crystal, case, theory, remark, std dev of initial-state ΔBE(In 1s) over atomic sites [eV], most negative deviation of the initial-state indium 1s binding energy from its mean [eV], maximum initial-state In 1s CLS (site BE minus the atoms' mean BE) [eV]
amorphous In-Ga-Zn oxide (In:Ga:Zn = 2:3:1), "24 In atoms, defect-free, quenched sample 7", DFT (r2SCAN), not checked against measurements; a learned potential made the glass, 0.28, -0.36, 0.67